Computed values

With r²SCAN, we obtain for rhombohedral CaZn2TeO6 (R3, rhombohedral) a C11 of 240 GPa, a C12 of 119 GPa, a C13 of 83.7 GPa, a C33 of 195 GPa, a C44 of 53.2 GPa and a C14 of -2.1 GPa.
With r2SCAN+U+rVV10, we obtain for trigonal Rb3KMn2Cl8 (P-3m1, trigonal) an energy above the convex hull of 90 meV atom⁻¹ and a theoretical density of 2.54 g/cm3.
Calculations on rhombohedral Rb2Zn3BeF12 (R-3m, rhombohedral) with r²SCAN yield a calculated energy gap Eg in the insulating spin channel of 6.64 eV.
With r²SCAN, we obtain for orthorhombic Ca3Ni6Sb5 (Pmmn, orthorhombic) an average volume per atom of 19.2 Å^3/atom.
With r²SCAN, we obtain for TaV2Te6 (C2/m) (remark: With all its spins parallel, the crystal lies 4.1 meV per spin above this order in r2SCAN+rVV10, which is far less than in the model. So its spins don't follow the model, and none of these values can be relied on) a mean V spin magnetic moment including the spin polarization it induces of 1.67 μB.
With r2SCAN+U+rVV10, we obtain for rhombohedral Cs3Mn2I8 (R-3m, rhombohedral) a spin polarisation of the current of 100 %.
With r2SCAN+rVV10, we obtain for monoclinic Ca5Au2Sb5 (C2/m, monoclinic) a mean net atomic charge of Ca from Bader analysis of 1.42 e, a mean net atomic charge of Au from Bader analysis of -0.97 e and a mean net atomic charge of Sb from Bader analysis of -1.03 e.
With r²SCAN, we obtain for triclinic Pd4Cu4Ag (P-1, triclinic) an average volume per atom of 13.8 Å^3/atom.
With r2SCAN+rVV10, we obtain for rhombohedral Pb2InUS6 (R3, rhombohedral) a calculated lowest direct bandgap of 1.16 eV and a calculated energy gap including spin-orbit interaction of 0.98 eV.
Calculations on hexagonal MgRh6Ge4 (P-6m2, hexagonal) with r²SCAN yield an interband ε2 at 3 eV of 13 and an interband ε2 at 5 eV of 9.6.
With r²SCAN, we obtain for tetragonal Ir4Al (I4/m, tetragonal) a formation energy of -0.33 eV/atom.
With r²SCAN, we obtain for orthorhombic Fe5B6 (Cmmm, orthorhombic) a B–B nearest-neighbor distance of 1.71 Å and a nearest-neighbour Fe–B distance of 2.11 Å.
Calculations on monoclinic Sc3PTe (P2_1/m, monoclinic) with r²SCAN yield a Fermi-level DOS including spin-orbit effects of 0.53 per eV per atom.
Calculations on Sc2PtAu (Amm2) with r²SCAN yield an average volume per atom of 19.2 Å^3/atom.
Calculations on tetragonal Cu2CdO4 (I4_1/a, tetragonal) with r²SCAN yield a principal component of the electric field gradient at the oxygen site of -11.0 ×10²¹ V/m², an EFG asymmetry parameter η at the O site of 0.57, an absolute value of eQV_zz/h at the oxygen nucleus of 6.81 MHz and a highest zero-field quadrupole resonance frequency of the O nuclei of 1.94 MHz.
With r²SCAN, we obtain for hexagonal ScHf3Ti2 (P-62m, hexagonal) a volume-normalized absorption cross section of a small nanosphere in water (400–700 nm) of 12 μm²/μm³ and a volume-normalized absorption cross section of a small nanosphere in water (700–1350 nm) of 4.4 μm²/μm³.